Simulation summary

bare Cu(100), ordered monolayer of the thiol C6H6S (R-SH → RS* + ½ H2, R = phenyl), 3.94 molecules per nm², 2 per cell / rev-vdW-DF2 (remark: not checked against measurements; without the metal adatoms that real thiolates bind) / reaction energy per molecule (from the uncoated surface and the gas, negative if favourable): -1.78 eV / reaction energy per area (from the uncoated surface and the gas, negative if favourable): -7.0 eV/nm²